DFT results

Compound, Symmetry, Method, Remark, Energy of mixing from Ga2Se2Te and Ga2S2Te in the I41md structure [meV/atom]
Ga4SeS3Te2, Cm, WC, doubtful: it includes the strain energy of another functional's geometry, 0.076